{"compound": "orthorhombic WP", "system": "(110) surface plane, 8.4 Å film", "method": "PET-OMat-S (machine-learned potential)", "surface energy per unit area [J/m²]": 2.14}